Calculations on the (110) surface of zinc-blende SiGe (space group F-43m) (17.8 Å film, hydrogen-capped) with DFT-r2SCAN yield a surface energy relative to the bulk and H2 molecules of 0.241 J/m². With DFT (LDA), we obtain for a (10-10) slab of 4H-silicon carbide (film thickness: 8.0 Å, termination: H) (remark: doubtful: it includes the strain energy of another functional's geometry) a surface energy relative to the bulk and H2 molecules of -0.154 J/m².